1. the aqueous equilibrium [Ti(OH)4(H2O)2] + C3H7NO2 ⇌ [Ti(C3H6NO2)(OH)3(H2O)] + 2 H2O, ligand, in any protonation state: L-alaninate: DLPNO-CCSD(T)/CBS//B3LYP-D4 plus ωB97M-V/SMD solvation with no outer waters (remark: not checked against measurements, and ωB97M-V/SMD's mean absolute error on binding constants is 8.1 log units) logarithm of the equilibrium constant (log_10 K) at 25 °C 9.5
2. reaction of [AsO2(OH)2]⁻ with C4H6O6 in water to give [As(C4H3O6)(OH)3]⁻ and H2O, ligand, in any protonation state: L-tartrate: PBE0-D3(BJ)/SMD//B3LYP-D4 with 12 explicit outer waters (remark: not checked against measurements, and ωB97M-V/SMD's mean absolute error on binding constants is 1.8 log units) logarithm of the equilibrium constant (log_10 K) at 25 °C -3.3